Calculated properties

crystal; symmetry; system; method; result
Bi₄Mg₅Ba; P3̄m1; point defect Biᵢ, in the growth that favours it most; r2SCAN+rVV10 with HSE06 band edges; formation energy (E_F = E_g/2) 1.79 eV
C₁₀H₁₄N₈O₄S₂; P2₁/c; -; r2SCAN+rVV10 with HSE06 band edges; E_C − E_F at the n-type dopability limit 2.86 eV